First-principles data

Within SOGGA, the AgF₄Pd(100) surface (C2/m) (3.6 Å film) (remark: doubtful: it includes the strain energy of another functional's geometry) is found to have an E_surf of 0.16 J/m^2.
Within HSE06 hybrid DFT, Cl at the F position in CF₂N₂Sr₂ (P3̄m1) (1 in 8) is found to have a calculated widest gap in the density of states around EF of 4.871 eV and a calculated ε(lowest unoccupied) − ε(highest occupied) of 4.871 eV.
Within HSE06 hybrid DFT, a neutral Ta self-interstitial in Al₂C₄Ta₅W (P3̄m1) (48-atom cell, from the pure elements) (remark: doubtful: it includes the strain energy of another functional's geometry) is found to have an E_f of 2.48 eV.
the antifluorite GeMg₂(111) surface (7.4 Å film) was studied in DFT (PBEsol), where its E_surf equals 0.65 J/m^2.
the InPt₂Y₂(100) surface (P4/mbm) (11.5 Å film) was studied in DFT (PBEsol), where its E_surf equals 1.51 J/m^2.
NOY₂ (R3̄m) was studied in DFT (PBEsol), where its lowest q = 0 optical phonon frequency ν_opt (minus sign if imaginary) equals 159.2 cm-1.
Within PBE0, Cd₂SSe₂Zn (Pm) is found to have a calculated widest gap in the density of states around EF of 2.318 eV and a calculated ε(lowest unoccupied) − ε(highest occupied) of 2.318 eV.
Within GW (G0W0 from r2SCAN), a neutral Sn vacancy in SnSi2N4 (Cc) (28-atom cell) (remark: doubtful) is found to have a calculated widest gap in the density of states around EF of 1.316 eV.
Within vdW-DF-cx, As₂STe₂ (R3̄m) is found to have a hole effective mass mh* harmonically averaged over directions of 0.295 m0.
Within BLYP, the (001) surface of Pb4Se3Te (P21/m) (10.1 Å film) is found to have a calculated minimum direct energy gap of 1.043 eV.
Within r2SCAN meta-GGA, Sr at the La position in Ge₂LaO₈Ta (I4̄) (1 in 4) (remark: doubtful: the moment doesn't fit the electron count, so bands are partly filled on this k-mesh) is found to have a calculated widest gap in the density of states around EF of 3.668 eV and a calculated ε(lowest unoccupied) − ε(highest occupied) of 0.000 eV.
Within DFT (PBEsol), CIn₅NP₃ (Cm) is found to have an average distance from N to its 6 nearest neighbors of 2.547 Å and an average distance from P to its 6 nearest neighbors of 2.716 Å.
The (001) surface of AuSn2 (C2/c) (6.4 Å film) was studied in HISS (remark: doubtful: it includes the strain energy of another functional's geometry), where its E_surf equals 0.58 J/m^2.
A neutral vacancy on the Pd sublattice (site 2 of 4) in Cr₂Pd₉Sb (P4/mmm) (24-atom cell) was studied in AM05, where its DOS within ~0.4 eV of EF equals 0.998 states/eV per atom, its spin polarization near EF equals 49.86 %, its total magnetization of the cell equals 12.7 μB and its maximum local spin moment equals 3.107 μB.
Ge at the Ga position (next to 1 In, 2 S and 1 Se) in a sheet of Ga₃In₃SSe₅ (1 in 9) was studied in HSE06 hybrid DFT (remark: doubtful: the k-mesh, or the interpolation on it, may be too coarse), where its electron work function equals 5.00 eV.
the ReSiTa(101̄0) surface (P6̄2m) (17.8 Å film) was studied in MS1, where its electron work function equals 4.50 eV.